Simulation summary

Cd3ZnS3Te (P3m1), Au substituting for Zn, 1 in 4 by HSEsol -> calculated E$_{LUMO}$ − E$_{HOMO}$ 0.000 eV
Sc$_{3}$Co$_{2}$Pd (No. 123), (110) surface plane, film thickness 6.7 Å by DFT (PBEsol) -> total magnetic moment per atom 0.01 Bohr magnetons per atom
Fe$_{3}$RhCo$_{2}$ (No. 123) by HSE06 hybrid DFT -> calculated energy band gap 0.00 eV
La$_{8}$Ir$_{3}$ (No. 148), (0001) surface plane, film thickness 8.1 Å by r2SCAN meta-GGA -> near-Fermi-level density of states (DOS, window half-width ≈ 0.2 eV) 0.784 states/eV per atom
HfTiV$_{2}$N$_{4}$ (No. 160) by r2SCAN meta-GGA -> near-Fermi-level density of states (DOS, window half-width ≈ 0.2 eV) 0.566 states/eV per atom
ordered Sn$_{0.5}$Si$_{3.5}$C (No. 8), neutral Si vacancy ($\mathrm{V_{Si}}$) (site 6 of 7), periodic cell with 30 atoms by optB88-vdW -> near-Fermi-level density of states (DOS, window half-width ≈ 0.4 eV) 0.068 states/eV per atom
Sc$_{5}$InSb$_{2}$Te$_{4}$ (No. 1) by r2SCAN meta-GGA -> near-Fermi-level density of states (DOS, window half-width ≈ 0.4 eV) 0.493 states/eV per atom, ΔH$_{mix}$ relative to Sc$_{3}$SbTe$_{2}$ (C2/c) and In$_{3}$SbTe$_{2}$ (C2/c) -1.642 meV per atom
Fe$_{3}$Co$_{2}$Pt$_{4}$Ni (No. 25) by DFT (PBEsol) (remark: without LO-TO splitting) -> highest phonon wavenumber at q = 0 (without LO–TO splitting) 258 cm-1
In2Ga3P4Sb (Cm), Se substituting for P (site 4 of 4), 1 in 12 by r2SCAN meta-GGA -> substitutional energy 0.34 eV
RuPdZnGa (F-43m), neutral Ru-on-Zn antisite, 32-atom cell by HSE06 hybrid DFT -> near-Fermi-level density of states (DOS, window half-width ≈ 0.4 eV) 0.334 states/eV per atom
BaAg$_{2}$Ge$_{2}$ (No. 139), (100) surface plane, film thickness 9.1 Å by r2SCAN+SOC -> work function Φ 3.61 eV
Zr4Ta4Se15S (P3m1) by DFT-LDA -> near-Fermi-level density of states (DOS, window half-width ≈ 0.4 eV) 0.391 states/eV per atom
NbCr$_{3}$C$_{4}$ (No. 221) by DFT (PBEsol) -> total magnetic moment per atom 0.50 Bohr magnetons per atom
Zr8CN7 (P4/mmm), neutral N vacancy (site 3 of 4), 32-atom cell, from the pure elements by DFT (PBEsol) -> defect formation energy 3.62 eV
In$_{2}$Al$_{2}$PAs$_{3}$ (No. 38), neutral Al self-interstitial ($\mathrm{Al_{i}}$), periodic cell with 32 atoms by r2SCAN meta-GGA -> maximum atomic displacement in the host lattice 0.205 Å
WRuNi$_{2}$ (No. 119), (100) surface plane, film thickness 7.4 Å by GAM -> near-Fermi-level density of states (DOS, window half-width ≈ 0.2 eV) 1.141 states/eV per atom
VNi$_{5}$ (No. 12), (110) surface plane, film thickness 6.3 Å by HISS (remark: doubtful: it includes the strain energy of another functional's geometry) -> E$_{surf}$ 2.65 J/m²
Ti8PdSi2Sb4 (C2), neutral O interstitial, 30-atom cell by r2SCAN meta-GGA -> maximum atomic displacement in the host lattice 0.726 Å
Ba$_{2}$SnTeS$_{6}$ (No. 31) by DFT (PBEsol) -> average volume per atom 25.5 Å³/atom
LaPd$_{2}$F$_{8}$ (No. 12) by PBEsol+DMFT -> largest paramagnetic-state d-shell local moment at long times 0.469 μ_B, instantaneous d-shell moment (maximum over sites) 1.019 μ_B
ordered Cd$_{0.5}$Hg$_{0.5}$Te (No. 122), (110) surface plane, film thickness 9.2 Å by HISS -> calculated energy band gap 1.94 eV
Li$_{2}$AuSn$_{2}$ (No. 141) by PBEsol+D3 -> near-Fermi-level density of states (DOS, window half-width ≈ 0.2 eV) 0.263 states/eV per atom
VWRu$_{2}$Ni$_{4}$Si$_{10}$ (No. 5) by r2SCAN meta-GGA -> average volume per atom 14.0 Å³/atom
Au8CuIn2 (Immm) by mBEEF -> near-Fermi-level density of states (DOS, window half-width ≈ 0.4 eV) 0.315 states/eV per atom
HfZr$_{2}$ (No. 63), (001) surface plane, film thickness 10.1 Å by DFT (PBEsol) -> E$_{surf}$ 1.81 J/m²
ordered WSe$_{1.5}$Te$_{0.5}$ (No. 25), Bi at the Te position ($\mathrm{Bi_{Te}}$), 1 in every 4 substituted by optB88-vdW (remark: doubtful: it includes the strain energy of another functional's geometry) -> substitutional energy 1.50 eV
ScOCl (No. 59), two-dimensional (2D) nanosheet, 3-layer-thick film by HSE06+D3 -> calculated smallest direct gap 6.045 eV
SnSi6Ge7 (Cm) by DFT-LDA -> calculated widest DOS gap near the Fermi level E$_{F}$ 0.264 eV, calculated E$_{LUMO}$ − E$_{HOMO}$ 0.264 eV
GaAl3BAs5 (R3m) by DFT-LDA (remark: doubtful: the gap is so narrow that the bands may be inverted) -> CBM effective mass 0.07 mₑ
CrCoGe (No. 194), Al at the Ge position ($\mathrm{Al_{Ge}}$), 1 in every 12 substituted by HSE06 hybrid DFT (remark: doubtful) -> substitutional energy -1.02 eV
Ta$_{2}$Mo$_{5}$C$_{3}$N$_{4}$ (No. 187) by DFT (PBEsol) -> near-Fermi-level density of states (DOS, window half-width ≈ 0.4 eV) 0.408 states/eV per atom, Hill-averaged shear modulus G$_{H}$ 205.9 GPa, Hill-averaged Young's modulus 518.2 GPa, elastic tensor component C$_{11}$ 634.9 GPa, elastic tensor component C$_{12}$ 191.2 GPa, elastic tensor component C$_{13}$ 194.2 GPa
ordered PtS$_{0.5}$Se$_{1.5}$, neutral Pt vacancy ($\mathrm{V_{Pt}}$) (next to 2 S and 4 Se) in a sheet, periodic cell with 24 atoms by MS2 -> VBM depth below vacuum 5.44 eV